Calculated properties

Na2MgGeO4 in Pc, #7 | DFT-HSE06 | computed Eg: 5.16 eV
YAuO2 in P63/mmc | DFT-r2SCAN | computed Eg: 3.07 eV
Y3CBi in Pm-3m | r2SCAN+rVV10 | computed Eg: 0.00 eV
Ca-Tl compound Ca3Tl4 in R-3, #148 | DFT-r2SCAN | computed Eg: 0.00 eV
MgCdSn2P4 (magnesium cadmium tin phosphide) in I-4, #82 | DFT-HSE06 | computed Eg: 1.72 eV
Sr6HfO8 (strontium hafnium oxide) in Fm-3m, #225 | DD-RSH-CAM with spin-orbit coupling | computed Eg: 6.74 eV
AgZn3GaS5 (silver zinc gallium sulfide) in P1, #1 | DD-RSH-CAM with spin-orbit coupling | computed Eg: 3.54 eV
alpha-alumina | DD-r2SCANH | computed Eg: 10.17 eV; vs expt.: band gap 8.8 eV (α (sapphire))